First-principles data

| Compound | Symmetry | Functional | Remark | Energy of mixing from CaO and CaS in the Fm-3m structure [meV/atom] |
|---|---|---|---|---|
| Ca2SO | P4/mmm | DFT (PBE) | doubtful: it includes the strain energy of another functional's geometry | 264.4 |